DFT results

Within PET-OMat-S (machine-learned potential), Sc₂Ni₂GaSi [#12] is found to have a cell volume per atom of 14.8 Å3/atom.